First-principles data

With GGA-PBEsol, we obtain for BeZnSeTe (R3m) (+4.5% uniaxial strain along [1-100]) a calculated bandgap energy of 1.1 eV.